compound	symmetry	system	method	remark	result
MgCd2	Fd-3m	-	PET-OMAD-S (machine-learned potential)	-	lowest ω_opt(Γ) (< 0 if imaginary) -34.57 1/cm
Cd2PCl	-	freestanding sheet, +2.4% uniaxial strain in its plane, at right angles to a shortest lattice vector	PBE+D3	doubtful	valence band maximum below the vacuum level 4.4 eV
Zr2Mo5CrN8	P2/m	at 9 GPa	r2SCAN	-	electronic density of states near the Fermi level (within about 0.4 eV) 0.431 states/eV per atom
CoCl2	C2/m	on the lattice of FeCl2	PBE+D2	-	magnetic moment 0.0 Bohr magnetons per atom